First-principles data

1. Ga(CO3)F (P21/c): r²SCAN+rVV10 ρ_calc 4.07 g/cc, energy relative to competing phases 19 meV per atom, cohesive energy of the solid 5.29 eV/atom